Computed values

- scandium disilicide (space group Fm-3m): LDA calculated electronic band gap 0.00 eV